Calculated properties

Compound  Symmetry  Case  Functional  Result
Pt₂In₃Al intermetallic  Cmmm  -  LDA  density of states N(E) averaged over approximately E_F ± 0.4 eV 0.392 states/eV per atom
PtSeTe  P3̄m1  neutral antisite Pt on the Se sublattice (Pt_Se), 24-atom host supercell  PBE  density of states N(E) averaged over approximately E_F ± 0.4 eV 0.359 states/eV per atom
ZrTi2  P6/mmm  Y substituting for Zr, 25% Y  PBEsol  density of states N(E) averaged over approximately E_F ± 0.4 eV 1.114 states/eV per atom
MgTi₂O₄ (magnesium titanium oxide)  I4₁/amd  -  GFN1-xTB (tight binding)  density of states N(E) averaged over approximately E_F ± 0.4 eV 0.944 states/eV per atom
fluorite-type Al₂Cu  Fm3̄m  Ag-on-Cu substitution (Ag_Cu), on 1 of 8 sublattice sites  PBE  density of states N(E) averaged over approximately E_F ± 0.4 eV 0.274 states/eV per atom
Cu₄GeO₈Si  I4̄m2  -  r2SCAN  density of states N(E) averaged over approximately E_F ± 0.4 eV 0.505 states/eV per atom
HfZr₂N₃ (hafnium zirconium nitride)  I4/mmm  C-on-N substitution (C_N) (next to 4 Hf and 2 Zr), x_C = 16.7%  PBE  density of states N(E) averaged over approximately E_F ± 0.4 eV 0.296 states/eV per atom
MnS (manganese sulfide)  Fm3̄m  neutral Mn-site vacancy (V_Mn), 32-atom host supercell  LDA  density of states N(E) averaged over approximately E_F ± 0.4 eV 0.826 states/eV per atom; spin polarization P close to the Fermi level -31.79 %; net magnetic moment of the simulation cell (spin only) 51.05 Bohr magnetons; maximum local spin moment 3.227 Bohr magnetons
A15 Cr₃Si  -  -  PBEsol  density of states N(E) averaged over approximately E_F ± 0.4 eV 0.708 states/eV per atom
GeSi₃TaTi₃  Pmm2  vanadium-on-Ti substitution (site 1 of 3), on 1 of 12 sublattice sites  r2SCAN  density of states N(E) averaged over approximately E_F ± 0.4 eV 0.529 states/eV per atom
Cu₂Zn intermetallic  I4/mmm  -  LDA  density of states N(E) averaged over approximately E_F ± 0.4 eV 0.277 states/eV per atom
Ge₅Si₂Sn  Cm  -  rSCAN  density of states N(E) averaged over approximately E_F ± 0.4 eV 0.021 states/eV per atom
6R-S₂Ta  -  -  vdW-DF  density of states N(E) averaged over approximately E_F ± 0.4 eV 0.542 states/eV per atom
Nb4AsP3  C2  Hf substituting for Nb (site 2 of 3), 25% Hf  PBEsol  density of states N(E) averaged over approximately E_F ± 0.4 eV 0.452 states/eV per atom
CGeSi₂  P4̄m2  -  revPBE  density of states N(E) averaged over approximately E_F ± 0.4 eV 0.173 states/eV per atom
Ge2InSbTe5  P3m1  Bi substituting for Te (site 3 of 5), 1 in 20  rVV10  density of states N(E) averaged over approximately E_F ± 0.4 eV 0.357 states/eV per atom